Calculated properties

At the r²SCAN+D4 level, AlB2-type VB2 shows a net magnetization of 0.0 μB/atom.